With MACE-MPA-0 (machine-learned potential), we obtain for Pd4Ni in I4/mmm (+2% uniaxial strain along [110]) (remark: without LO-TO splitting) a maximum zone-center phonon frequency (no LO-TO splitting) of 219 cm-1.
Calculations on Al₃InN₃As in R3m ((0001) biaxial strain, ε = +1.5%) with MACE-MPA-0 (machine-learned potential) (remark: without LO-TO splitting) yield a maximum zone-center phonon frequency (no LO-TO splitting) of 710 cm-1.
With LDA, we obtain for NiCo₃ in Pm-3m (external pressure of 3 GPa) (remark: without LO-TO splitting) a maximum zone-center phonon frequency (no LO-TO splitting) of 279 cm-1.
With MACE-MPA-0 (machine-learned potential), we obtain for Co₃VS₄ in P-43m (remark: without LO-TO splitting) a maximum zone-center phonon frequency (no LO-TO splitting) of 373 cm-1.
With r²SCAN, we obtain for VNiF₆ in R-3 (at the lattice parameters of NiWF₆) (remark: doubtful: the run may have ended in a false, metastable or unconverged electronic or spin state; without LO-TO splitting) a maximum zone-center phonon frequency (no LO-TO splitting) of 626 cm-1.
With PBEsol, we obtain for Sc₃La₂P₄As in Imm2 ((010) biaxial strain, ε = +2.4%) (remark: without LO-TO splitting) a maximum zone-center phonon frequency (no LO-TO splitting) of 327 cm-1.
Calculations on Ru₂Zr₂Ca in I4/mmm with HSE06 (remark: without LO-TO splitting) yield a maximum zone-center phonon frequency (no LO-TO splitting) of 240 cm-1.
With r²SCAN, we obtain for TiSi₃C₄ in Amm2 ((001) biaxial strain, ε = +2%) (remark: without LO-TO splitting) a maximum zone-center phonon frequency (no LO-TO splitting) of 806 cm-1.